DFT results

oxygen vacancy near the a-ZrO₂/a-Al₂O₃ interface (distance to interface 1 = 3.2 Å, in a-ZrO₂, Zr coordination number 3) was studied in r2SCAN meta-GGA (remark: one site in one model; a metastable level in HSE06; the glass itself may hold the carrier; a lower structure may be missing; the same calculation in HSE06 missed its lab check), where its Et − Ev (+2/+1), a-ZrO₂ equals 3.66 eV. La on Ta's site in Ta4N3 (space group I4/mmm) (vacancy-ordered rock-salt structure, the lowest of the inequivalent sites) was studied in RPBE on r2SCAN geometries (remark: not checked against measurements), where its La impurity formation energy, referenced to bulk La and bulk Ta equals 1.33 eV. The Ge_C–V_C pair in C (space group Fd3̄m) (charge 0, spin 1, about D3d symmetry, nucleus: C with 4 C at 1.54 to 1.56 Å, 2.46 Å from the atom with the most spin, mean of 6 alike) was studied in r2SCAN on HSE06 geometries (remark: in a test radical the isotropic part was over 25% off the all-electron value), where its carbon-13 contact hyperfine coupling equals 5.77 MHz and its dipolar ¹³C hyperfine coupling constant T (A∥ = a_iso + 2T) equals 1.23 MHz. Within r2SCAN+rVV10, Sr-doped antipolar orthorhombic Pbca Hf₀.₅Zr₀.₅O₂ with 3.12% Sr on the cation sites and 1.56% charge-compensating O vacancies on the O sites (in-plane lattice fixed to the polar phase's (001) plane at +3% biaxial strain, most stable orientation of this phase, one Zr₁₆Hf₁₅SrO₆₃ special quasirandom structure) is found to have a volume per cation of 34.55 Å3 and a σin-plane, mean (+ tensile, − compressive) of 9.7 GPa. The C_O–La_Hf pair in monoclinic HfO₂ (charge 0, spin 1/2, on the O site with 4 Hf at a mean 2.20 Å, about C1 symmetry, nucleus: O with 4 Hf at 2.20 to 2.22 Å, 2.7 Å from the atom with the most spin) was studied in HSE06 hybrid DFT, where its ¹⁷O hyperfine coupling (Axx + Ayy + Azz)/3 equals -5.58 MHz, its axial component of the ¹⁷O hyperfine tensor, (A∥ − A_iso)/2 equals -2.33 MHz, its quadrupolar coupling constant χ of oxygen-17 equals 0.70 MHz, its EFG asymmetry parameter η equals 0.89, its N↑ − N↓ in the atom's Voronoi cell equals 0.013 electrons and its local s-channel spin population (PAW-sphere projection) equals 0.001 electrons. Within PBEsol on HSE06 geometries, the Mg_Si–Oᵢ pair in 4H-CSi (4H polytype, charge -1, spin 1/2, on the quasi-cubic site of Si, about Cs symmetry, nucleus: Mg with 1 O at 1.94 Å and 4 C at 2.05 to 2.34 Å, part of the defect, 2.34 Å from the atom with the most spin) is found to have a CQ(²⁵Mg) of 17.9 MHz and a N↑ − N↓ in the atom's Voronoi cell of 0.022 electrons. A free-standing 0.77 nm diameter [100] nanowire of Pt2Si (space group I4/mmm) (12 atoms per repeat, as Pt8Si4, 300 K, current along the wire) was studied in r2SCAN meta-GGA (remark: not checked against measurements), where its ballistic conductance for a Fermi level shift of -0.2 eV equals 2.00 G₀, its ballistic conductance for a Fermi level shift of -0.1 eV equals 1.53 G₀, its ballistic conductance for a Fermi level shift of +0.1 eV equals 1.27 G₀ and its ballistic conductance for a Fermi level shift of +0.2 eV equals 1.02 G₀. Nd-doped polar orthorhombic ZrO₂ (Pca2₁) with Nd on 6.25% of cation sites and charge-compensating vacancies on 1.56% of O sites ((001) layer biaxially strained by -2%, one Zr₃₀Nd₂O₆₃ quasirandom cell, no configurational averaging) was studied in r2SCAN+rVV10, where its Bader charge of Nd (average) equals 2.20 e, its Bader charge of Zr (average) equals 2.68 e and its Bader charge of O (average) equals -1.35 e.